Simulation summary

MgCd2Cl6, neutral vacant Cl site (VCl) (next to 3 Cd) in a sheet, 27-atom simulation cell, with respect to the elemental phases by r2SCAN → E_f 3.70 eV
hexagonal La2AuZnSi2 (P-6m2), neutral vacant La site (VLa), 24-atom simulation cell, with respect to the elemental phases by TM (remark: doubtful: it includes the strain energy of another functional's geometry) → E_f 4.44 eV
MoRu2Si (P4/mmm), neutral Mo-on-Si antisite, 32-atom cell, from the pure elements by r2SCAN+SOC → E_f 2.06 eV
orthorhombic TaNbMoP3 (Amm2), neutral Mo-on-Ta antisite (MoTa), 30-atom simulation cell, with respect to the elemental phases by HSE06 (remark: doubtful: it includes the strain energy of another functional's geometry) → E_f 0.96 eV